Computed values

the reaction Ni(CH2CHCH2)(Cp)* → Ni(cyclo[CCHCHCHCH])(CH2CHCH2)* + H* on Ni/Si-terminated NiSi(010) (axes b < a < c) by harmonic transition-state theory on optB88-vdW//rev-vdW-DF2 (remark: the same calculation in rev-vdW-DF2 missed its lab check on barriers; an adsorbate's ring lies on the surface, and has nearly left its metal; the barrier may be far too high, as the path may not begin at the reactant's lowest pose) -> log10 of the backward rate constant in s⁻¹ (300 °C, per site at unit coverages) -2.8
reaction Rh(CH2CHCHCH2)(Cp)* + H* → Rh(CH2CHCHCH2)* + CpH* on Rh(100) by harmonic transition-state theory on optB88-vdW//rev-vdW-DF2 (remark: the same calculation in rev-vdW-DF2 missed its lab check on barriers; the saddle is only one stage's, and another may be higher; DFT didn't follow the whole path) -> log10 of the backward rate constant in s⁻¹ (300 °C, per site at unit coverages) 4.7